Calculated properties

| Compound | Functional | Shortest bond from adsorbate O to surface Rh [Å] | Shortest bond from adsorbate C to surface Rh [Å] | O-C bond length within the adsorbate [Å] | Longest C-C bond length within the adsorbate [Å] |
|---|---|---|---|---|---|
| cyclo[C(O)CCHCHCCHCHCH2]* on Rh(211) | rev-vdW-DF2 | 2.00 | 2.01 | 1.33 | 1.53 |